Computed values

formula; symmetry; case; method; result
P3Sn; R-3m, No. 166; neutral vacancy on the tin sublattice (V_Sn), Sn-rich; r2SCAN; unrelaxed defect formation energy 1.16 eV
IrNi7; Fm-3m, No. 225; neutral vacancy on the nickel sublattice (V_Ni), site 4a at 0 0 0, Ni-rich; r2SCAN; "unrelaxed defect formation energy 1.25 eV; change in net magnetisation -0.9 μB"